compound	symmetry	system	theory	result
cubic Lu4CO3	Pm-3m	-	SOGGA	electronic density of states near the Fermi level (within about 0.4 eV) 0.264 states/eV per atom
monoclinic VIr2TeSe5	Cm	-	r²SCAN	formation energy per atom -0.47 eV/atom
Y2Cu2Te	P-6m2	Mn substituting for Cu (site 2 of 2), 5.56% Mn	HSE	electronic density of states near the Fermi level (within about 0.4 eV) 0.486 states/eV per atom; spin polarization around the Fermi energy -10.28 %; maximum spin magnetic moment on a single atom 4.285 μB
MoN	Pm-3m	-	rev-vdW-DF2	electronic density of states near the Fermi level (within about 0.4 eV) 0.378 states/eV per atom
triclinic Y2P2TeSe	P-1	-	HSEsol	theoretical energy gap 0.00 eV
tetragonal ZrTiNbN3	I4mm	-	r²SCAN	V/N 10.9 Å3/atom
cubic Cs2MnI6	Fm-3m	-	PBEsol+U+SOC	maximum spin magnetic moment on a single atom 4.172 μB; largest orbital moment magnitude on any atom 0.051 μB
Y3Sc7	C2/m	(100) surface, 8.3 Å film	GGA-PBEsol	electronic density of states near the Fermi level (within about 0.2 eV) 2.020 states/eV per atom